Simulation summary

Q: What does r2SCAN give for a Ga atom (bonded to 4 O; 1.85 Å from the defect) at an O vacancy (charge +2; the missing O was bonded to 2 Ga and 1 Zn; nearest metals Ga at 1.9 Å, Zn at 1.9 Å, Ga at 2.0 Å, Zn at 3.2 Å and Zn at 3.3 Å) in amorphous InGaZnO4 (cooled at 3 K/ps) (remark: not checked against measurements; a learned potential made the glass; without the cell's charged background, about 0.2 eV higher per unit of positive charge; with the core hole its sign may differ)?
A: The initial-state ΔBE(Ga 1s) vs. the Ga mean in the defect-free film is -0.02 eV and the Ga 1s BE shift (initial state only, same atom, defective minus pristine) is -0.07 eV.